Computed values

| Crystal | Space group | System | Functional | Result | measured |
|---|---|---|---|---|---|
| Cr5FeIr2N2 | I4/mmm, #139 | - | PET-OMat-S (machine-learned potential) | enthalpy of formation -0.29 eV per atom | - |
| TiSTe | P-6m2, #187 | at 6 GPa | r2SCAN | magnetization M 0.04 μ_B/atom | - |
| BaTiO3 | P21/m, #11 | - | PBEsol+DMFT | calculated Eg 5.08 eV | BaTiO3 (perovskite, P4mm): band gap 3.3 eV (approximate) |
| HfSi2GeO8 | Cmmm, #65 | - | r2SCAN | reciprocal of the direction-averaged inverse hole effective mass 1.561 m₀; Voigt–Reuss–Hill shear modulus 157.8 GPa; aggregate Young's modulus Y (VRH) 396.7 GPa; VRH Poisson's ratio 0.257; longitudinal sound velocity vl (polycrystalline) 8.643 km s⁻¹ | - |